{"formula": "K2TeBr4I2", "sg": "I4/m", "xc": "HISS", "elastic constant C13 [GPa]": 7.54, "elastic constant C33 [GPa]": 19.00, "elastic constant C44 [GPa]": 5.90, "Poisson's ratio (Hill average)": 0.275, "longitudinal speed of sound in a polycrystal [km/s]": 1.948, "transverse speed of sound in a polycrystal [km/s]": 1.085}